Computed values

Mn₆TaTi(110) slab (Fm3̄m, #225)
functional: DFT (r2SCAN)
surface energy: 2.24 J/m²

Al₃Pt₂Si(011̄8) slab (R3m, #160)
functional: DFT (r2SCAN)
surface energy: 1.49 J/m²

HLi₃O₅W(11̄0) slab (P1̄, #2)
functional: DFT (r2SCAN)
surface energy: 0.57 J/m²

Mn2Cu (Fddd), (011) surface
functional: DFT (r2SCAN)
surface energy: 1.78 J/m²

Be₂Co₂Sm(112) slab (I4/mmm, #139)
functional: DFT (r2SCAN)
surface energy: 1.62 J/m²

C₂Hf₂NTa(101̄8) slab (P6₃mc, #186)
functional: DFT (r2SCAN)
surface energy: 2.61 J/m²

Fe₆P₄Ta(202̄1) slab (P6̄m2, #187)
functional: DFT (r2SCAN)
surface energy: 1.48 J/m²

CuMnVO4 (Pnma), (301) surface
functional: r2SCAN+U+rVV10
remark: perhaps lowered by a distortion
surface energy: 0.74 J/m²

TiNb2MoAs4 (Pm), (011) surface
functional: DFT (r2SCAN)
surface energy: 1.42 J/m²

Mn₂Nb(114) slab (I4/mmm, #139)
functional: r2SCAN+rVV10
surface energy: 2.49 J/m²

AlFMoO₄(110) slab (C2/c, #15)
functional: DFT (r2SCAN)
surface energy: 0.47 J/m²

La₂MoO₆(101̄2) slab (P3̄c1, #165)
functional: DFT (r2SCAN)
surface energy: 0.57 J/m²